Calculated properties

formula, symmetry, case, theory, calculated band gap Eg [eV]
ScBi3O6, P21/c, "(010) surface, 6.2 Å film", DFT (LDA), 2.22
Co6Al5Ge, Cmmm, -, BEEF-vdW, 0.00
CsHSe(11-20), "R3m, No. 160", t_film = 8.4 Å, sX-LDA, 3.04
HfZrCu3(010), "Cmcm, No. 63", t_film = 12.6 Å, vdW-DF3-opt2, 0.00
NiHfAs2, -, "(100) film, about 10 Å thick (on the ordered crystal's own axes), with P for the outermost As", DFT-r2SCAN, 0.00
SnPt2O6, "C2/m, No. 12", -, GW (G₀W₀@PBEsol), 2.89
ZrAuIn, P63mc, "(11-20) surface, 4.6 Å film", r2SCAN+SOC, 0.00
Co2Pt, -, "slab cut parallel to the (001) plane, thickness ≈ 11 Å, Fe substituted for the outermost Co", PBEsol+DMFT, 0.00